compound, case, method, remark, result
amorphous LaAlO3, one H2 molecule, transition-state theory on r2SCAN on r2SCAN+rVV10 geometries, "not checked against measurements; a learned potential made the glass; for the intact gas, which may also react with the glass; uncertain by an order of magnitude or more; a real film may be far more permeable; in some cells the gas reacts beyond the saddle, or a lower path may be missing", common logarithm of the infinite-dilution permeability in mol m⁻¹ s⁻¹ Pa⁻¹ at T = 25 °C (median of 5 supercells) -40.0; common logarithm of the infinite-dilution permeability in mol m⁻¹ s⁻¹ Pa⁻¹ at T = 200 °C (median of 5 supercells) -30.3; common logarithm of the infinite-dilution permeability in mol m⁻¹ s⁻¹ Pa⁻¹ at T = 400 °C (median of 5 supercells) -25.5
borosilicate glass with four B to 15 Si (modelled as Si30B8O72), "one CO2 molecule, at one cell's bottleneck, in a ring of 9 Si, 1 B and 10 O atoms, centred 1.81 Å from the nearest atom of the undisturbed glass, closest contact C to O 2.49 Å", transition-state theory on r2SCAN+rVV10, not checked against measurements; the glass is a bond-switching model; may hold only below about 10^4 Pa; uncertain by an order of magnitude or more; a real film may be far more permeable, "log₁₀[P/(mol m⁻¹ s⁻¹ Pa⁻¹)] (that cell, dilute gas, 25 °C) -25.2"